Simulation summary

Task: estimate the r²SCAN result for TlRh2O4 (No. 11).
Answer: volume 14.9 Å3/atom

Q: What does r²SCAN give for TiIrGe (No. 216)?
A: The theoretical density is 10.00 g/cm³, the formation energy with respect to competing phases is 42 meV per atom, the cohesive energy of the solid is 5.95 eV/atom and the electronic density of states at the Fermi level N(EF) is 1.53 per eV per atom.

Q: What does r2SCAN+rVV10 give for In4Al3N7 (No. 143)?
A: The magnetization M is 0.00 μB/atom.

Q: What does the study of doping limits (r2SCAN+rVV10, against HSE06's band edges) give for Na3InSb2 (No. 72)?
A: The E_pin(p-type) − E_VBM is 0.43 eV and the n-type doping limit below the CBM is -0.19 eV.

Task: estimate the r2SCAN+U result for Co8WO4(SO4)7 (No. 35).
Answer: highest magnetic moment on any atom 2.62 μB, volume magnetization μ0M 0.00 T and ferromagnetic stabilization energy relative to the lowest competing magnetic order -6 meV per magnetic atom

Task: estimate the PBEsol result for the (110) surface of Cd2ZnBeTe4 (Pc).
Answer: surface energy per unit area 0.30 J/m²

Task: estimate the r2SCAN+rVV10 result for the (1 1 0) face of Sr5Bi2Sb2 (No. 64).
Answer: surface energy per unit area 0.66 J/m²

Task: estimate the r²SCAN result for Cu3Tl2Sn (No. 191).
Answer: formation enthalpy 0.19 eV/atom